DFT results

Q: What does r2SCAN give for monoclinic InS2BrO8 [C2/m, #12]?
A: The hole mass (at 3° from [101]) is 1.7 m_e and the hole mass (along b) is 5.0 m_e.

Task: estimate the r2SCAN result for Tl3ThF7 [Cmcm].
Answer: hole mass (along c) 0.41 m_e and hole mass (along a) 46 m_e

Task: estimate the r2SCAN result for trigonal RbPaV2O8 [P-3m1, #164].
Answer: hole mass (in the ab plane) 2.3 m_e and hole mass (along c) 3.7 m_e

Task: estimate the r2SCAN+rVV10 result for FrVS2 [C2/c].
Answer: hole mass (along c) 2.0 m_e and hole mass (normal to the bc plane) 12 m_e

Q: What does r2SCAN give for monoclinic AgHg(SO4)2 [C2/m, #12]?
A: The hole mass (normal to the bc plane) is 1.3 m_e, the hole mass (along c) is 3.8 m_e and the hole mass (along b) is 4.6 m_e.

Q: What does r2SCAN+rVV10 give for monoclinic Cs6Br3ClF2 [C2/m, #12]?
A: The hole mass (along b) is 5.7 m_e, the hole mass (along a) is 7.9 m_e and the hole mass (normal to the ab plane) is 24 m_e.

Q: What does r2SCAN+rVV10 give for S [P3221]?
A: The hole mass (in the ab plane) is 3.2 m_e and the hole mass (along c) is 0.86 m_e.

Q: What does r2SCAN+U give for triclinic MgMnV(PO4)2F2 [P1, #1]?
A: The hole mass (along b) is 1.7 m_e and the hole mass (at 8° from [10−1]) is 13 m_e.